DFT results

formula & symmetry & system & observed & functional & result \\
\hline
TiRuNi2Si8 & Cmmm & at 12 GPa & - & GGA-PBEsol & lattice constant a 6.809 Å; lattice constant b 12.87 Å; lattice constant c 3.605 Å; density 5.161 g/cm³; mean distance to the nearest neighbour 2.312 Å; shortest distance from Ti to its first shell of neighbours 2.499 Å \\
GeSi5N8 & Pm & -1.5% biaxial strain in the (001) plane & - & GGA-PBEsol & lattice constant a 7.563 Å; lattice constant b 2.895 Å; lattice constant c 7.740 Å; density 3.649 g/cm³; mean distance to the nearest neighbour 1.733 Å; shortest distance from N to its first shell of neighbours 1.719 Å \\
hafnium niobium titanium carbide (Hf$_{2}$NbTi$_{2}$C$_{5}$) & R3m, No. 160 & under biaxial strain of -0.75% in the (0001) plane & - & GGA-PBE & lattice constant a 3.159 Å; lattice constant c 38.98 Å; density 8.957 g/cm³; mean distance to the nearest neighbour 2.221 Å; shortest distance from C to its first shell of neighbours 2.193 Å; longest distance from C to its first shell of neighbours 2.298 Å \\
silicon(IV) oxide & P1, No. 1 & under biaxial strain of -1% in the (001) plane & unstrained SiO2 (α-tridymite, triclinic (pseudo-orthorhombic), P1): density 2.281 g/cm³ & GGA-PBEsol & lattice constant a 4.889 Å; lattice constant b 7.039 Å; lattice constant c 7.173 Å; density 1.948 g/cm³; mean distance to the nearest neighbour 1.620 Å; shortest distance from O to its first shell of neighbours 1.608 Å \\